First-principles data

Compound  Space group  Theory  Remark  Result  experimental value
tetragonal Ba<sub>7</sub>Hf<sub>2</sub>O<sub>11</sub>  I4/mmm  r2SCAN  -  D<sub>calc</sub> 6.76 g/cm^3; E<sub>hull</sub> (compound itself excluded from the hull) 15 meV atom⁻¹; E<sub>coh</sub> per atom 6.12 eV per atom  -
cubic CoAlSi  F-43m  r2SCAN+rVV10  -  D<sub>calc</sub> 4.69 g/cm^3; E<sub>hull</sub> (compound itself excluded from the hull) 115 meV atom⁻¹; E<sub>coh</sub> per atom 4.84 eV per atom; total density of states (TDOS) at E<sub>F</sub> 0.62 per eV per atom  -
CuTeI  P41  r2SCAN+rVV10  -  D<sub>calc</sub> 5.82 g/cm^3; E<sub>hull</sub> (compound itself excluded from the hull) 84 meV atom⁻¹; E<sub>coh</sub> per atom 2.77 eV per atom  -
hexagonal Ba<sub>2</sub>NiIrO<sub>6</sub>  P6<sub>3</sub>mc  r2SCAN+U  -  total magnetic moment per atom 0.00 Bohr magnetons per atom  -
Mg4VO5  R-3m  r2SCAN  -  rigidity modulus 129 GPa; Young modulus 310 GPa  -
tetragonal Ni<sub>2</sub>Te  P4/nmm  r2SCAN+rVV10  -  K<sub>0</sub> 136 GPa  -
monoclinic Sr<sub>2</sub>CeZrO<sub>6</sub>  P2<sub>1</sub>/c  r2SCAN+U  -  cell volume per atom 14.9 Å³/atom  -
orthorhombic Ca<sub>2</sub>SnO<sub>4</sub> (calcium orthostannate)  Pbam  HSE06  -  computed smallest direct gap 4.57 eV  band gap = 5.05 eV
CrWMo2O6  R3  r2SCAN+U  -  D<sub>calc</sub> 7.62 g/cm^3; E<sub>hull</sub> (compound itself excluded from the hull) 89 meV atom⁻¹  -
LiGe  I41/a  HSE06  -  computed VBM–CBM gap 0.00 eV  -
Cs3CuO2  P42/mnm  r2SCAN  -  heat of formation -1.13 eV per atom  -
monoclinic Li<sub>2</sub>TcCl<sub>6</sub>  C2/m  r2SCAN  -  total magnetic moment per atom 0.00 Bohr magnetons per atom  -
hexagonal Mn<sub>2</sub>Ni<sub>2</sub>GaGe  P-6m2  r2SCAN  the magnetic order is undecided  total magnetic moment per atom 1.33 Bohr magnetons per atom  -
cubic KLuSe<sub>2</sub>  Fd-3m  r2SCAN  -  total magnetic moment per atom 0.00 Bohr magnetons per atom  -
orthorhombic KAgLu<sub>2</sub>Se<sub>4</sub>  Imma  r2SCAN  -  heat of formation -1.61 eV per atom  -
HfMnH7  Amm2  the learned potential PET-OMATPES, at its own relaxed structure and not DFT's  -  volume V after geometry optimisation with a machine-learned force field 6.21 Å³/atom; formation energy ΔE<sub>f</sub> with structures relaxed and evaluated by a machine-learned interatomic potential -0.023 eV per atom; MLIP energy above competing phases (MLIP-relaxed structures) 171 meV atom⁻¹  -